First-principles data

| compound | space group | functional | Drude plasma energy ħΩ_p [eV] | RMS Fermi velocity [×10⁵ m/s] | ρ$_{0}$ × λ [×10⁻¹⁶ Ω m²] | ħω_p,min [eV] | maximum Drude plasma frequency [eV] | ρ × λ (best axis) [×10⁻¹⁶ Ω m²] |
|---|---|---|---|---|---|---|---|---|
| tetragonal MnNiRhSn | I$\bar{4}$m2, tetragonal | r2SCAN | 6.05 | 7.53 | 10.4 | 5.18 | 7.48 | 6.51 |
| CaAg2SbS4 | I-4m2 | r2SCAN | 3.33 | 5.10 | 23.4 | 1.81 | 3.88 | 17.7 |
| hexagonal CaLa$_{2}$Mg$_{6}$ | P6/mmm, hexagonal | r2SCAN | 3.52 | 4.40 | 18.5 | 3.07 | 4.29 | 12.4 |
| tetragonal MgNiAl$_{5}$ | P4/mmm, tetragonal | r2SCAN | 6.33 | 8.95 | 11.5 | 5.85 | 6.56 | 10.9 |
| tetragonal LaY$_{2}$Ag | P4mm, tetragonal | r2SCAN | 2.82 | 3.15 | 20.7 | 1.02 | 3.38 | 14.6 |
| Ba2In7Sn | P-4m2 | r2SCAN | 4.55 | 9.50 | 24.0 | 1.79 | 5.43 | 17.2 |
| La6AgSn | I4/mmm | r2SCAN | 2.50 | 3.34 | 28.0 | 2.29 | 2.60 | 25.5 |
| tetragonal Mg$_{2}$In$_{5}$ | I4/mmm, tetragonal | r2SCAN | 4.48 | 8.78 | 23.0 | 3.64 | 4.84 | 20.3 |
| monoclinic SrCu$_{2}$Sn$_{2}$ | C2/m, monoclinic | r2SCAN | 4.86 | 7.38 | 15.9 | 4.06 | 5.34 | 13.9 |
| La6SiSb2S3 | C2/m | r2SCAN+rVV10 | 3.21 | 5.70 | 28.1 | 3.09 | 3.30 | 26.8 |
| La2RuCu3Sn4 | P-4m2 | r2SCAN | 2.96 | 4.44 | 27.9 | 2.31 | 3.24 | 24.9 |
| monoclinic Y$_{6}$C$_{2}$I$_{7}$ | C2/m, monoclinic | r2SCAN+rVV10 | 1.39 | 2.78 | 79.8 | 0.41 | 2.33 | 29.7 |